When the reaction Ge-S + H2 → Ge-H + H-S of one molecule with one Ge-S bond in GeS2 with an amorphous structure (local geometry of one site selected for a low transition state: Ge–S 2.25 Å, Ge–S–Ge 104°, 4 S nearest neighbours at the attacked Ge, 2 Ge at the leaving S) is calculated with transition-state theory on r²SCAN+rVV10 (remark: not checked against measurements; a learned potential made the glass; other bonds change too; may be several orders of magnitude too high; the highest of 2 saddles; the molecule is no longer intact at the start; rough, as the saddle's unstable mode wasn't resolved; a higher saddle may lie on the way; no tunnelling or back reaction), the log10 of the rate constant in s⁻¹ from the pre-reaction complex at 25 °C is -5.0. When outward migration of atomic nitrogen at the scandium-terminated (010) surface of ScSi (lattice axes ordered c < a < b, the least strongly bound of 10.3 N/nm² adsorbed atoms (6 per cell), the others staying on the surface, from its preferred site 2.15 to 4.3 Å below the surface up to its preferred site in the top 2.15 Å) is calculated with r²SCAN+rVV10 + harmonic transition-state theory on rescaled rev-vdW-DF2 geometries and vibrations (remark: not checked against measurements; a host atom moved far off its site), the log₁₀(k/s⁻¹) at 200 °C is -1.1, the log₁₀(k/s⁻¹) at 300 °C is 1.3 and the log₁₀(k/s⁻¹) at 400 °C is 3.0. We ran r²SCAN+rVV10 + harmonic transition-state theory on rescaled rev-vdW-DF2 geometries and vibrations on inward P diffusion at Mo(110) (phosphorus coverage 1.8 nm⁻², from the most favorable site on the surface to the most favorable one at most 2.15 Å beneath it) (remark: not checked against measurements; the saddle leads to a state with a displaced host atom) and found that its log₁₀(k/s⁻¹) at 200 °C is -60.5, its log₁₀(k/s⁻¹) at 300 °C is -47.7 and its log₁₀(k/s⁻¹) at 400 °C is -38.8. We ran RPBE + harmonic transition-state theory on rescaled rev-vdW-DF2 geometries and vibrations on inward diffusion of Si at the Al-terminated (110) surface of the γ phase of TiAl (indices of the four-atom cell, 1.5 Si atoms/nm², from its most stable site on the surface to that up to 2.15 Å deep) (remark: not checked against measurements; metastable, as a structure with a displaced host atom lies lower; a whole plane shifted sideways, so it may depend on the slab's size; a lower route may have been missed; rough, as the saddle is mainly a motion of other atoms; the saddle leads to a state with a displaced host atom) and found that its log₁₀(k/s⁻¹) at 200 °C is -7.7, its log₁₀(k/s⁻¹) at 300 °C is -4.3 and its log₁₀(k/s⁻¹) at 400 °C is -1.9. We ran rev-vdW-DF2 + harmonic transition-state theory on out-diffusion of H at the ferromagnetically ordered Co(0001) surface (re-emergence of the weakest-bound H (10.5 nm⁻², 5/cell) from the most stable site up to 2.15 Å under the surface to the most stable surface site, other adatoms remaining on top, no tunneling) (remark: not checked against measurements) and found that its log₁₀(k/s⁻¹) at 200 °C is 10.7, its log₁₀(k/s⁻¹) at 300 °C is 11.1 and its log₁₀(k/s⁻¹) at 400 °C is 11.4. We ran transition-state theory on r²SCAN+rVV10 on the reaction Y-O + NH3 → Y-NH2 + H-O of one molecule with one Y-O bond in amorphous Y2Si2O7 (at one 2.26 Å bond picked for a low transition state and for a low product, with the attacked Y bonded to 8 O, and the leaving O to 1 Si and 2 Y at angles of 98° and 141° to the bond) (remark: not checked against measurements; a learned potential made the glass; other bonds change too; the search is unsure in glasses with a metal; the attacked bond doesn't fully break; no tunnelling or back reaction) and found that its log10 of the rate constant in s⁻¹ from the pre-reaction complex at 400 °C is 7.9, its log10 per-bond rate (s⁻¹, equilibrated with 1 bar of gas, 400 °C) is 4.8, its log10 of the rate constant in s⁻¹ from the pre-reaction complex at 900 °C is 10.1 and its log10 per-bond rate (s⁻¹, equilibrated with 1 bar of gas, 900 °C) is 4.9. When inward diffusion of P at the Si-terminated hexagonal MoSi2(10-11) surface (1.4 P atoms/nm², from its most stable site on the surface to that up to 2.15 Å deep) is calculated with rev-vdW-DF2 + harmonic transition-state theory (remark: not checked against measurements; the saddle leads to a state with a displaced host atom), the log₁₀(k/s⁻¹) at 200 °C is -35.2, the log₁₀(k/s⁻¹) at 300 °C is -26.9 and the log₁₀(k/s⁻¹) at 400 °C is -21.0. We ran r²SCAN+rVV10 + harmonic transition-state theory on rescaled rev-vdW-DF2 geometries and vibrations on outward diffusion of F at the Ni-terminated δ-Ni2Si(100) surface (axes b < a < c, the most weakly bound atom of an adsorbed layer of 9.6 F atoms/nm² (5 per cell), with the others left on the surface, from its most stable site up to 2.15 Å deep to that on the surface) (remark: not checked against measurements; the layer reconstructs the surface, and other reconstructions may be lower; a whole plane shifted sideways, so it may depend on the slab's size; the saddle leads to a state with another adatom moved) and found that its log₁₀(k/s⁻¹) at 200 °C is 10.3, its log₁₀(k/s⁻¹) at 300 °C is 10.7 and its log₁₀(k/s⁻¹) at 400 °C is 11.0.